DFT results

* 4H-SiC with a nitrided SiO₂ dielectric on its polar faces, Si atom (bonded to 3 O at 1.61 to 1.64 Å and 1 Si at 2.57 Å; 1.3 Å from the defect's centre; 4.6 Å into the amorphous SiO2 from the interface at the Si face (0001) of 4H-SiC) at an O vacancy (charge 0; 4.6 Å into the amorphous SiO2 from the interface at the Si face (0001) of 4H-SiC) in a stack: HSE06 (remark: one small model of the interface) intrinsic-atomic-orbital (IAO) charge of Si (ground state) 1.38 e